DFT results

| formula | space group | system | theory | remark | principal ²⁹Si hyperfine value (smallest in size) [MHz] | principal ²⁹Si hyperfine value (middle in size) [MHz] | principal ²⁹Si hyperfine value (largest in size) [MHz] |
|---|---|---|---|---|---|---|---|
| Si | - | Bi-Si pair (Bi<sub>Si</sub>–Si<sub>i</sub>), charge 0, spin 1/2, about Cs symmetry, nucleus: Si with 4 Si at 2.32 to 2.37 Å, 5.11 Å from the atom with the most spin, mean of 2 alike | HSE06 | the isotropic part lacks core polarization | -40.1 | -40.3 | -49.3 |
| α-quartz SiO2 | P3221 | Hf on Si's site next to Zr on Si's site, charge +1, spin 1/2, about C1 symmetry, nucleus: Si with 4 O at 1.61 Å, 4.21 Å from the atom with the most spin | HSE06 | the isotropic part lacks core polarization | -0.38 | -0.57 | -1.25 |
| 4H-SiC | P63mc | C on Si's site next to Ti on Si's site, 4H polytype, charge -1, spin 1/2, on the quasi-cubic site of Si and the quasi-cubic site of Si, about C1 symmetry, nucleus: Si with 4 C at 1.84 to 1.91 Å, 3.01 Å from the atom with the most spin | HSE06 | rough, as it's sensitive to the k-mesh; the isotropic part lacks core polarization | -11.7 | -12.2 | -12.6 |